First-principles data

Ir (Fm-3m), randomly placed Ge atoms on Ir sites, 2.9 per 100 lattice sites by r²SCAN on PBEsol geometries → rough proportion of the projected density of states (PDOS) at the Fermi energy due to iridium 100 %, rough proportion of the projected density of states (PDOS) at the Fermi energy due to germanium 0.0 %
PtAl2 (No. 225), random substitution of aluminum by platinum, 9% of Al sites, equivalent to 5.8 per 100 total lattice sites by r²SCAN on PBEsol geometries → rough proportion of the projected density of states (PDOS) at the Fermi energy due to aluminum 22 %, rough proportion of the projected density of states (PDOS) at the Fermi energy due to platinum 78 %